| compound | space group | system | functional | result |
|---|---|---|---|---|
| AlB2 | P6/mmm | - | SG4 | wavenumber of the lowest-lying optical phonon at the Brillouin zone centre (negative if imaginary) 309.6 cm⁻¹ |
| Ti2NiAu | P4mm, tetragonal | biaxial ε∥ = +1.2%, (100) plane | MACE-MPA-0 (machine-learned potential) | wavenumber of the lowest-lying optical phonon at the Brillouin zone centre (negative if imaginary) 110.0 cm⁻¹ |
| AgHg2GaSe4 | I-42m, tetragonal | - | PET-OMAD-S (machine-learned potential) | wavenumber of the lowest-lying optical phonon at the Brillouin zone centre (negative if imaginary) 23.36 cm⁻¹ |
| Ag2NiAl3 | P4/mmm | - | HSE06 | wavenumber of the lowest-lying optical phonon at the Brillouin zone centre (negative if imaginary) 62.10 cm⁻¹ |
| Pt3Si2 | P-3m1, trigonal | - | PBEsol | wavenumber of the lowest-lying optical phonon at the Brillouin zone centre (negative if imaginary) 71.15 cm⁻¹ |
| ZrSn2S3Se3 | P3m1, trigonal | (0001)-plane biaxial strain: +1%, cell clamped out of plane | rVV10 | wavenumber of the lowest-lying optical phonon at the Brillouin zone centre (negative if imaginary) 19.13 cm⁻¹ |
| Sr2CaAl | P4mm, tetragonal | - | PBEsol | wavenumber of the lowest-lying optical phonon at the Brillouin zone centre (negative if imaginary) 58.43 cm⁻¹; basal-plane ρe-ph at 300 K 48.17 micro-ohm cm; ρc (phonon-limited, 300 K) 44.21 micro-ohm cm; λep 0.388; electron MFP at 300 K 4.635 nm |
| Rb3TeF | Pm-3m, cubic | biaxial ε∥ = +1%, (001) plane | LDA | wavenumber of the lowest-lying optical phonon at the Brillouin zone centre (negative if imaginary) 48.94 cm⁻¹ |
| ZnMg3S3Se | R3m, rhombohedral | biaxial ε∥ = +0.5%, (11-20) plane | PBEsol | wavenumber of the lowest-lying optical phonon at the Brillouin zone centre (negative if imaginary) 39.62 cm⁻¹; mean clamped-ion dielectric constant 4.787; n∞ (orientational average) 2.188 |
| RbAlF4 | P4/mmm | - | r2SCAN | wavenumber of the lowest-lying optical phonon at the Brillouin zone centre (negative if imaginary) 82.30 cm⁻¹ |
| TiTa3Si2 | Fmm2 | +1.5% biaxial strain in the (001) plane | PET-OMat-S (machine-learned potential) | wavenumber of the lowest-lying optical phonon at the Brillouin zone centre (negative if imaginary) 97.94 cm⁻¹ |
| Rb2AuF | Cmcm, orthorhombic | - | CAM-B3LYP | wavenumber of the lowest-lying optical phonon at the Brillouin zone centre (negative if imaginary) -73.10 cm⁻¹ |
| PdPt2Sb2 | R-3m, rhombohedral | +2% strain applied along the [1-100] axis | r2SCAN | wavenumber of the lowest-lying optical phonon at the Brillouin zone centre (negative if imaginary) 62.36 cm⁻¹ |
| D019 Fe3Sn | - | +0.5% strain applied along the [1-100] axis | r2SCAN | wavenumber of the lowest-lying optical phonon at the Brillouin zone centre (negative if imaginary) 101.0 cm⁻¹ |
| In3AlSbAs3 | Cm, monoclinic | - | HSE06 | wavenumber of the lowest-lying optical phonon at the Brillouin zone centre (negative if imaginary) 41.78 cm⁻¹ |
| half-Heusler TaCoSn | F-43m | - | LDA | wavenumber of the lowest-lying optical phonon at the Brillouin zone centre (negative if imaginary) 189.5 cm⁻¹ |